Computed values

| Compound | Symmetry | System | Method | Remark | Result | expt. |
|---|---|---|---|---|---|---|
| CuAu-ordered GaSb0.5As0.5 | - | - | r2SCAN meta-GGA | doubtful: it includes the strain energy of another functional's geometry | energy of mixing from GaSb and GaAs in the F-43m structure 36.14 meV/atom | - |
| c-silicon | - | - | PBE0 | - | calculated widest gap near the Fermi level 1.919 eV; calculated gap between filled and empty levels 1.919 eV | band gap = 1.1 eV (bulk) |
| Ga2PAs | C2/m | (100) surface, 6.6 Å film | HSE06@PBE | - | ionization energy 5.82 eV | - |
| Ga3AsSb2 | P3m1 | (11-20) surface, 4.2 Å film | DFT (PBEsol) | - | electron affinity 3.88 eV | - |